First-principles data

- CrN2Zr (space group P-6m2): PBEsol formation energy -0.92 eV/atom